Calculated properties

| formula | space group | theory | formation energy per atom [eV atom⁻¹] |
|---|---|---|---|
| Ag2Pd3Se4 | P21/c | r²SCAN+rVV10 | -0.3 |
| KSrCrF6 | P31c | r²SCAN+U | -3.5 |